First-principles data

When Pb_Zr in B1 zirconium mononitride (site fraction 1/16) is calculated with PET-OMat-S (machine-learned potential), the energy of substitution is 6.6 eV.